Simulation summary

VASP (PBE-D3) gives CAN-SiO2 (346 K, 8 bar) (10% CF4/N2 mixture, pressure swing down to 0.02 bar) a deliverable capacity of 0.235 mmol/g and a fraction released of 85.0 %.

Our DFT code (PBE-D4) predicts that BPO4 with the ATS framework at 470 K and 2 bar (10% SF6/N2 mixture, pressure swing down to 0.02 bar) has a deliverable capacity of 0.481 mmol/g and a fraction released of 72.9 %.